Calculated properties

r2SCAN meta-GGA predicts that a substitutional tellurium atom in Ge-I (charge +1, 1 unpaired electron) has a Te displacement from the ideal lattice site of 0.00 Å.